{"formula": "rhombohedral LiMg₂Mn₃O₈", "sg": "R3m", "xc": "PBE+U", "computed energy band gap [eV]": 0.00}